formula  space group  method  computed band gap [eV]
La3FeGaS7  P63  HSE06 hybrid DFT  2.63
OsF7  P-1  HSE06 hybrid DFT  1.50